DFT results

* Mo3 Te8 W1 (Pmm2): rev-vdW-DF2 (remark: doubtful) average electron effective mass 0.49 m₀